First-principles data

O8 P2 Sr1 Ta1 (#12) | PET-OMat-S (machine-learned potential) | wavenumber of the lowest-lying optical phonon at the Brillouin zone centre (negative if imaginary): 32.59 cm^-1
Hg7 S2 Se3 Te2 (#160) | Stillinger-Weber (force field) (remark: without LO-TO splitting) | highest Γ-point phonon frequency: 330 cm^-1